Calculations on ordered TaI₃.₅Br₀.₅ in No. 8 with HSE06 with spin-orbit coupling yield an excess of the least direct gap over the band gap by HSE06 with spin-orbit coupling of 0.00 eV and a narrowing of HSE06's band gap by spin-orbit coupling of 0.20 eV. With HSE06 with spin-orbit coupling, we obtain for NaBiTe2 in R-3m an excess of the least direct gap over the band gap by HSE06 with spin-orbit coupling of 0.09 eV and a narrowing of HSE06's band gap by spin-orbit coupling of 0.85 eV. Calculations on Li₂SiAs₂ in No. 122 with HSE06 with spin-orbit coupling yield an excess of the least direct gap over the band gap by HSE06 with spin-orbit coupling of 0.00 eV and a narrowing of HSE06's band gap by spin-orbit coupling of 0.02 eV. With HSE06 with spin-orbit coupling, we obtain for Cs2NiAs2 in Cmcm an excess of the least direct gap over the band gap by HSE06 with spin-orbit coupling of 0.25 eV and a narrowing of HSE06's band gap by spin-orbit coupling of 0.00 eV.